DFT results

Hg2Cd4SeTe5 [P3m1] was studied in HSE06, where its calculated band-gap energy equals 0.72 eV.

Within HSE06, ordered In0.75Al0.25N [Amm2] is found to have a calculated band-gap energy of 1.23 eV.